{"compound": "Fe3Co4Si", "space_group": "I4/mmm", "method": "LDA", "total magnetic moment per atom [μ_B/atom]": 1.7}
{"compound": "FePdNi₂N", "space_group": "P4/mmm, No. 123", "method": "MACE-MPA-0 (machine-learned potential)", "remark": "without LO-TO splitting", "highest phonon wavenumber at q = 0 (without LO–TO splitting) [cm^-1]": 474}